At the PBEsol+D3(BJ)+U level, rhombohedral ordered BeMgSe$_{1.5}$Te$_{0.5}$ (space group R3m) shows a theoretical direct gap E$_{g}$,dir of 1.022 eV.
At the r2SCAN level, tetragonal ordered CdGe$_{0.5}$Si$_{0.5}$P$_{2}$ (space group I$\bar{4}$) (at p = 3 GPa) shows a lowest optical-branch frequency at the BZ center (negative for an imaginary mode) of 63.73 cm⁻¹.
According to PBEsol, SnSe2O6 (space group P21/c) has a theoretical E$_{g}$ of 3.26 eV.
According to HSE06, rhombohedral CCdN$_{2}$ (space group R$\bar{3}$m) (biaxially strained by +3% in the (11$\bar{2}$0) plane) has a theoretical direct gap E$_{g}$,dir of 3.517 eV.